Computed values

formula  space group  functional  remark  magnetization M [μB/atom]  measured
spinel Er2MgSe4  -  r2SCAN+rVV10  4f moments left out  0.00  -
Rb2TaNiS4  C2/c  r2SCAN+rVV10  the magnetic order is undecided  0.12  -
Hf2Re3Mn  P63/mmc  r2SCAN meta-GGA  -  0.00  -
monoclinic CrBr3  -  r2SCAN+rVV10  the magnetic order is undecided  0.75  CrBr3 (R-3): saturation moment per atom 0.75 μB
MgPTe3  C2/m  r2SCAN+rVV10  -  0.00  -
Cs2HgIBr3  P21/m  HSEsol  -  0.00  -
Ba2ZnMoO6  Fm-3m  r2SCAN meta-GGA  -  0.00  -
La6CoPb2  Fm-3m  r2SCAN meta-GGA  -  0.00  -
BiScSe3  Pnma  r2SCAN+rVV10  -  0.00  -
ThFeIr2  P4/mmm  r2SCAN meta-GGA  -  0.00  -
MgNi3Si2  P63/mmc  r2SCAN meta-GGA  -  0.00  -
Nd3TaO7  C2221  r2SCAN meta-GGA  4f moments left out  0.00  -
Li4Sn3O8  P4132  r2SCAN meta-GGA  -  0.00  -
La9Co2In3  P-3m1  r2SCAN meta-GGA  -  0.00  -
TlCuHfSe3  Cmcm  r2SCAN+rVV10  -  0.00  -
Y3GaC  Pm-3m  r2SCAN+rVV10  -  0.00  -
Ca4Ti3O10  Pbca  HSE06 hybrid DFT  -  0.00  -
In11Mo12SbO48  C2/m  r2SCAN+U  the magnetic order is undecided  0.03  -
Zr8PoO8Se7  R3  r2SCANh  -  0.00  -
CuGePS  R3m  r2SCAN+rVV10  -  0.00  -
ordered Hf0.125Ti0.875O2  P1  r2SCANh  -  0.00  -
ordered Sr0.75Ca0.25SnO3  Pm  HSE06 hybrid DFT  -  0.00  -
Sr3Cu2Sc2O5S2  I4/mmm  HSE06 hybrid DFT  -  0.00  -
CrHf7O16  P1  r2SCAN0  the magnetic order is undecided  0.08  -
SbAs3Te6  P21/m  r2SCAN+rVV10  -  0.00  -
Lu8Y7SbO24  P-3m1  r2SCAN0  -  0.00  -
Zr4GaC3  P63/mmc  r2SCAN meta-GGA  -  0.00  -
C-type Lu2O3  -  r2SCAN+rVV10  -  0.00  -
tetragonal AgInS2  -  r2SCAN+rVV10  -  0.00  -
La12Mn3Al4Se28  P1  r2SCAN meta-GGA  the magnetic order is undecided  0.06  -
K2MgTe2  Ibam  r2SCAN+rVV10  -  0.00  -
Hf6C5S  C2/m  r2SCAN meta-GGA  -  0.00  -